CH₃CH(CH₃)OH(ads) → CH₃CH(CH₃)O(ads) + H(ads) on MeCp-covered Ru(0001) (1.9 MeCp/nm²), simulation cell of 1.59 nm² in the surface plane
functional: r2SCAN+rVV10//rev-vdW-DF2
remark: the same calculation in rev-vdW-DF2 missed its lab check on clean surfaces' barriers
Ea from the adsorbed reactant: 0.63 eV

Be-Ti co-doped wurtzite AlN with 4.17% Be and 4.17% Ti on the cation sites, zero external stress, random alloy modelled by one Al₄₄Be₂Ti₂N₄₈ SQS, no domain walls
functional: LDA
remark: the same calculation in r2SCAN+rVV10 missed its lab check
piezoelectric charge constant d33: 6.8 pm/V
piezoelectric charge constant d31: -2.7 pm/V
piezoelectric charge constant d15: -2.8 pm/V
effective piezoelectric coefficient d33,f of a clamped film along c: 4.95 pm/V

zinc-blende GaAs, Ti(Ga) center, charge 0, spin 1/2, about D2d symmetry, nucleus: As with 4 Ga at 2.45 to 2.46 Å, 6.18 Å from the atom with the most spin, mean of 4 alike
functional: DD-PBE0 on HSE06 geometries
⁷⁵As NQCC: 2.61 MHz
local spin population from Voronoi analysis: -0.002 electrons

4H-SiC (P63mc), F on C's site next to Mg on Si's site, 4H polytype, charge +1, on the Si site with 4 C at 1.88 to 1.89 Å and the C site with 4 Si at 1.88 to 1.90 Å
functional: r²SCAN
remark: such values missed their lab check
initial-state chemical shift of the silicon 2p binding energy for one atom 2.5 Å from the centre of the defect, referenced to the perfect lattice: 1.50 eV
initial-state C 1s core-level shift (CLS) in binding energy vs. pristine bulk, mean over 2 atoms 2.5 Å from the defect centre: -0.91 eV
initial-state chemical shift of the carbon 1s binding energy for one atom 2.6 Å from the centre of the defect, referenced to the perfect lattice: -0.76 eV
initial-state Si 2p core-level shift (CLS) in binding energy vs. pristine bulk, mean over 2 atoms 2.7 Å from the defect centre: 1.46 eV
initial-state chemical shift of the carbon 1s binding energy for one atom 2.8 Å from the centre of the defect, referenced to the perfect lattice: 0.58 eV
initial-state chemical shift of the carbon 1s binding energy for one atom 3.3 Å from the centre of the defect, referenced to the perfect lattice: 0.87 eV

breakdown of SiH(CH₃)₃* into SiH(CH₃)₂* and CH₃* on an Mo(110) surface carrying a preadsorbed Si layer of 10.7 atoms per nm², simulation cell of 1.12 nm² in the surface plane
functional: harmonic transition-state theory on RPBE//rev-vdW-DF2
remark: may be too fast, as any rise to the separated fragments isn't counted; the reactant is unbound in this method, so this means little
lg(k_fwd/s⁻¹) at 200 °C: -4.2
lg(k_fwd/s⁻¹) at 300 °C: -1.4
lg(k_fwd/s⁻¹) at 400 °C: 0.6

B4 ZnO, Pd(Zn) center, +2 charge state, spin-1, near-C_3v symmetry
functional: r2SCAN on HSE06 geometries
integrated spin density summed over all O sites: 1.02 electrons
integrated spin density summed over all Pd sites: 0.88 electrons
integrated spin density summed over all Zn sites: 0.10 electrons

reaction TaHCp2(NH)* → TaHCp2* + NH* on N-terminated ε-TaN(10-11)
functional: harmonic transition-state theory on RPBE//rev-vdW-DF2
remark: an adsorbate's ring lies on the surface, and has nearly left its metal
log10 kb (s⁻¹ per site, unit coverages) at 300 °C: 1.2

4H-SiC(11̄00) with an overlayer of SiO₂, C atom (bonded to 4 Si at 1.84 to 1.93 Å; 2.1 Å from the defect's centre; 2.9 Å into the 4H-SiC from the interface) at interstitial H (charge -1; 1.7 Å into the 4H-SiC from the interface) in a stack
functional: r2SCAN ΔSCF on HSE06 geometries
remark: atoms' shifts narrowly missed their lab check; one small model of the interface
C 1s core-level shift (CLS) referenced to the same atom in the defect-free cell: -0.65 eV

amorphous ternary oxide containing gallium and zinc in a mole ratio of 2 to 1, O atom (bonded to 3 Ga; 2.77 Å from the defect) at an O vacancy holding one H (charge +1; as H on metal; the missing O was bonded to 2 Ga and 1 Zn; nearest metals Ga at 1.6 Å, Zn at 2.4 Å, Ga at 2.4 Å, Ga at 3.1 Å and Ga at 3.1 Å)
functional: LAK on r2SCAN geometries
remark: such values missed their lab check; a learned potential made the glass
¹⁷O NMR quadrupolar coupling parameter C_Q: 5.63 MHz

zirconium silicide ZrSi₂ (Cmcm), Be in solid solution, chemical-potential range limited by precipitation of the pure elements or by vacancies forming spontaneously, without other compounds as competing phases
functional: r²SCAN
remark: this method missed its lab check
activation energy for Si-vacancy-mediated diffusion at equilibrium under Zr-rich conditions, referenced to the most stable site: 1.62 eV
Si-rich equilibrium activation enthalpy of diffusion via V_Si, with its most stable site as the zero of energy: 2.41 eV

S_Si + H near the Si₃N₄/Si(001) interface, at a depth of 3.3 Å in the Si from interface 1
functional: HSE
remark: one site in one model; a metastable level; this method missed its lab check
(+3/+2) charge transition level above the Si VBM: 0.20 eV

amorphous ternary oxide containing indium and gallium in a mole ratio of 1 to 2, In atom (with a share of the trapped electrons; neighbours O at 2.13, 2.16, 2.16 and 2.17 Å; nearest metal In at 3.06 Å; 2.77 Å from the defect) at interstitial H (charge -1; as a hydroxyl; nearest metals Ga at 2.4 Å, In at 2.8 Å, Ga at 2.9 Å, Ga at 3.1 Å and Ga at 3.4 Å)
functional: HSE06 ΔSCF on r2SCAN geometries
remark: not checked against measurements; a learned potential made the glass; metals trap two of the electrons, and in HSE06 such forms are almost never as stable as charge +1; without the cell's charged background, about 0.2 eV higher per unit of positive charge
In 3d core-level shift (CLS) from the mean In binding energy in the pristine film: -0.06 eV